| crystal | space group | system | theory | remark | result |
|---|---|---|---|---|---|
| MnCl4 | C2/c | neutral Mn vacancy, 30-atom cell | MGGAC | - | net spin moment of the cell 17.01 μB; largest spin moment on one atom 2.963 μB |
| CaCu4P2 | P42/mnm | (001) surface, 9.4 Å film | HSE06 | doubtful: this k-mesh is coarse for a metal | work function 4.29 eV |
| scheelite-type RbO4I | - | (001) facet, 6.5 Å slab | BLYP | doubtful: it includes the strain energy of another functional's geometry | surface energy 0.07 J/m² |
| TiW2NbO8 | Cmm2 | (010) surface, 10.3 Å film | r2SCAN | - | surface energy 1.37 J/m² |
| Y3Sc2AlN6 | C2/m | neutral Y vacancy (site 1 of 2), 36-atom cell, from the pure elements | MACE-MPA-0 (machine-learned potential) | - | formation energy 6.02 eV |
| orthorhombic MgZr3N | Pmmm | point defect B_i[0], 30-atom supercell, elemental reference states | PBEsol | - | formation energy -0.53 eV |
| orthorhombic CrNi3Mo4B4 | Aem2 | - | HISS | - | calculated band gap 0.00 eV |
| calcite calcium carbonate | - | point defect B_C, 1 in every 8 substituted | EV93 | - | net spin moment of the cell 1.002 μB; largest spin moment on one atom 0.256 μB |
| rhombohedral MnC2O6 | R-3 | - | PBEsol+SOC | - | net magnetic moment 0.33 μB per atom |
| monoclinic Pd3Ni2 | C2/c | point defect Ni_Pd[0] (next to 6 Ni and 6 Pd), calculated in a cell of 30 atoms | PBEsol | - | density of states within about 0.4 eV of the Fermi level 1.491 states/eV per atom; spin polarisation near the Fermi level -56.24 %; net spin moment of the cell 15.4 μB; largest spin moment on one atom 0.852 μB |
| tetragonal Ca2RhN2 | I4/mmm | (001) facet, 18.4 Å slab | optB88-vdW | - | work function 2.81 eV |
| orthorhombic V2WCr3 | Cmmm | (100) facet, 6.2 Å slab | HSEsol | - | density of states within about 0.2 eV of the Fermi level 0.902 states/eV per atom |
| trigonal Pd2Ge | P31m | point defect In_Pd (11-fold site), 1 in every 18 substituted | rev-vdW-DF2 | doubtful: it includes the strain energy of another functional's geometry | substitution energy 0.91 eV |
| monoclinic ordered In0.125Al0.875N | Pm | point defect As_N (site 5 of 8), 1 in every 16 substituted | PBEsol+D3(BJ) | doubtful: it includes the strain energy of another functional's geometry | substitution energy 5.93 eV |
| rhombohedral MgNi3F8 | R-3m | two-dimensional crystal, 1 ML | rev-vdW-DF2 | - | largest spin moment on one atom 1.663 μB |
| tetragonal YAgTe2O8 | I-4 | - | HSE06 | - | calculated widest gap near the Fermi level 2.346 eV; calculated gap between filled and empty levels 2.346 eV |